Simulation summary

At the RPBE level, Rh self-diffusion along the coincidence interface of Rh(111) with TiN(001) (commensurate 16:11 interface supercell, rotated 4.3°, TiN strained 2.4%/-0.8%) (remark: the same calculation in r2SCAN missed its lab check; an idealized interface) shows a formation energy of the Rh vacancy of 0.99 eV and a formation energy of the Rh self-interstitial of 3.30 eV.

According to r2SCAN, Rh self-diffusion along the Σ3 (111)[1-10] symmetric tilt grain boundary in fcc Rh (remark: this method missed its lab check) has a formation energy of the Rh vacancy of 1.62 eV and a formation energy of the Rh self-interstitial of 6.41 eV.

At the r2SCAN level, Rh self-diffusion along the coincidence interface of Rh(111) with β-Si3N4(0001) (commensurate 25:3 interface supercell, rotated 30°, Si₃N₄ strained 2%/2%) (remark: this method missed its lab check; an idealized interface) shows a formation energy of the Rh vacancy of 0.74 eV and a formation energy of the Rh self-interstitial of 1.27 eV.